DFT results

We ran r2SCAN on the (013) surface of BaRu3O6 (Cmcm) (remark: may be polar) and found that its surface energy is 1.1 J/m2.